{"compound": "TiAl4", "space_group": "C2/m", "system": "(100) surface, 3.6 Å film", "method": "r²SCAN+rVV10", "D(E) averaged from about 0.2 eV below to about 0.2 eV above EF [states/eV per atom]": 0.867}
{"compound": "TiSi (titanium monosilicide)", "space_group": "Cmmm", "system": "(100) facet, film thickness 7.3 Å", "method": "RPBE", "remark": "doubtful: the k-mesh, or the interpolation on it, may be too coarse", "D(E) averaged from about 0.2 eV below to about 0.2 eV above EF [states/eV per atom]": 0.729}
{"compound": "orthorhombic Cu2GeSe3", "space_group": "Imm2", "system": "(010) surface, 5.9 Å film", "method": "DFT (PBEsol)", "remark": "doubtful", "D(E) averaged from about 0.2 eV below to about 0.2 eV above EF [states/eV per atom]": 0.243}
{"compound": "WAl4", "space_group": "I4/m", "method": "DFT (PBE)", "D(E) averaged from about 0.2 eV below to about 0.2 eV above EF [states/eV per atom]": 0.515}
{"compound": "ZrWSi", "space_group": "Ima2", "method": "DFT (PBEsol)", "D(E) averaged from about 0.2 eV below to about 0.2 eV above EF [states/eV per atom]": 0.545, "polycrystalline shear modulus in the Voigt-Reuss-Hill approximation [GPa]": 105.7, "modulus of elasticity (Hill average) [GPa]": 269.6}
{"compound": "TiNbO4", "space_group": "I-4m2", "method": "DFT-LDA", "D(E) averaged from about 0.2 eV below to about 0.2 eV above EF [states/eV per atom]": 0.689, "largest on-site spin moment [μ_B]": 0.001}
{"compound": "ordered Al0.75In0.25", "space_group": "I4/mmm", "system": "(100) facet, film thickness 4.2 Å", "method": "r2SCAN meta-GGA", "D(E) averaged from about 0.2 eV below to about 0.2 eV above EF [states/eV per atom]": 0.565}
{"compound": "Ga2AlAsSb2", "space_group": "I-4m2", "system": "(100) facet, film thickness 5.3 Å", "method": "PBE+D3(BJ)", "D(E) averaged from about 0.2 eV below to about 0.2 eV above EF [states/eV per atom]": 0.324}
{"compound": "ordered Ta0.5Nb0.5N", "space_group": "Imm2", "system": "(100) facet, film thickness 5.9 Å", "method": "DFT (PBEsol)", "D(E) averaged from about 0.2 eV below to about 0.2 eV above EF [states/eV per atom]": 0.620}
{"compound": "AlCu", "system": "(11-20)-cut slab, ~10 Å thick", "method": "LDA+SOC", "D(E) averaged from about 0.2 eV below to about 0.2 eV above EF [states/eV per atom]": 0.294}
{"compound": "TiCrH", "space_group": "Amm2", "system": "(010) facet, film thickness 4.8 Å", "method": "PW91", "remark": "doubtful", "D(E) averaged from about 0.2 eV below to about 0.2 eV above EF [states/eV per atom]": 0.922}
{"compound": "AlNbN2", "space_group": "R-3m", "system": "(11-20) facet, film thickness 8.7 Å", "method": "r2SCAN meta-GGA", "D(E) averaged from about 0.2 eV below to about 0.2 eV above EF [states/eV per atom]": 0.151}
{"compound": "Ni2GeSi", "space_group": "Pmm2", "system": "(110) surface, 9.0 Å film", "method": "DFT (PBE)", "D(E) averaged from about 0.2 eV below to about 0.2 eV above EF [states/eV per atom]": 0.271}
{"compound": "Na3In", "space_group": "I4/mmm", "method": "DFT-LDA", "D(E) averaged from about 0.2 eV below to about 0.2 eV above EF [states/eV per atom]": 0.549, "mean Fermi velocity ⟨vF⟩ [10⁵ m/s]": 5.760}
{"compound": "HoScSb2", "space_group": "R-3m", "method": "DFT (PBEsol)", "D(E) averaged from about 0.2 eV below to about 0.2 eV above EF [states/eV per atom]": 4.549, "mean Fermi velocity ⟨vF⟩ [10⁵ m/s]": 0.386, "electron spin polarization in an energy window around EF [%]": -95.50, "largest on-site spin moment [μ_B]": 3.576}
{"compound": "anti-CdI2-type tantalum hemicarbide", "method": "DFT (PBE)", "D(E) averaged from about 0.2 eV below to about 0.2 eV above EF [states/eV per atom]": 0.239, "mean Fermi velocity ⟨vF⟩ [10⁵ m/s]": 4.060}
{"compound": "MoReS2Se2", "space_group": "Cm", "system": "sheet, 2 layers", "method": "DFT-LDA", "D(E) averaged from about 0.2 eV below to about 0.2 eV above EF [states/eV per atom]": 0.444}
{"compound": "Ti2Ga", "system": "(10-10) film, about 8 Å thick", "method": "DFT (PBEsol)", "D(E) averaged from about 0.2 eV below to about 0.2 eV above EF [states/eV per atom]": 1.607}
{"compound": "Pt2Al9", "space_group": "P21/c", "system": "(001) surface, 8.8 Å film", "method": "DFT (PBEsol)", "D(E) averaged from about 0.2 eV below to about 0.2 eV above EF [states/eV per atom]": 0.352}
{"compound": "D022 niobium trialuminide", "space_group": "I4/mmm", "method": "DFT (PBE)", "D(E) averaged from about 0.2 eV below to about 0.2 eV above EF [states/eV per atom]": 0.132}
{"compound": "Sc3Al", "system": "(111)-cut slab, thickness of about 10 Å, with substitution of the outermost Sc by Ni", "method": "DFT (PBE)", "D(E) averaged from about 0.2 eV below to about 0.2 eV above EF [states/eV per atom]": 0.818}
{"compound": "Au", "space_group": "Fm-3m", "method": "PBE+D3", "D(E) averaged from about 0.2 eV below to about 0.2 eV above EF [states/eV per atom]": 0.234, "mean Fermi velocity ⟨vF⟩ [10⁵ m/s]": 16.63}
{"compound": "WMoTe4", "space_group": "Pm", "system": "sheet, 2 layers", "method": "DFT-LDA", "D(E) averaged from about 0.2 eV below to about 0.2 eV above EF [states/eV per atom]": 0.243}
{"compound": "Ni2Cu3", "space_group": "R-3m", "system": "(10-11) facet, film thickness 6.5 Å", "method": "DFT (PBE)", "D(E) averaged from about 0.2 eV below to about 0.2 eV above EF [states/eV per atom]": 0.856, "electron spin polarization in an energy window around EF [%]": -48.43, "largest on-site spin moment [μ_B]": 0.597}